Calculated properties

ωB97X-D3(BJ) predicts that gaseous Co(CF3)(CO)3⁻ (doublet, anion of: tricarbonyl(trifluoromethyl)cobalt) has a Hirshfeld spin population per carbonyl ligand (minimum value) of -0.01 and a maximum Hirshfeld spin population on a single CO ligand of 0.09.